Computed values

1. an O vacancy near the interface of amorphous Al2O3 on bixbyite In2O3(001), 7.2 Å into the bixbyite In2O3 from interface 2, at a site bonded to 4 In: HSE (remark: one site in one model; one charge is only metastable; this method missed its lab check) ε(+2/+1) above E_V of bixbyite In2O3 2.76 eV, transition level below conduction band of bixbyite In2O3 (+2/+1) -0.16 eV, E_t − E_v (+2/+1), a-Al2O3 2.37 eV, CTL (+2/+1) depth below the a-Al2O3 CBM 3.07 eV, ε(+1/0) above E_V of bixbyite In2O3 2.79 eV, transition level below conduction band of bixbyite In2O3 (+1/0) -0.19 eV